First-principles data

DFT-HSE06 run on tetragonal barium metatitanate, Au substituting for Ba (remark: the perfect host is probably unstable at 0 K; this charge state isn't settled) finished: minimum Au–O interatomic distance in charge state +3 = 1.98 Å, Δr(Au) from the lattice site, q = +3 = 1.45 Å